DFT results

tungsten tetraboride [P63/mmc, no. 194], neutral V_W, 40-atom cell / DFT-r2SCAN / electronic DOS in a window of about ±0.4 eV centered on the Fermi energy: 0.204 states/eV per atom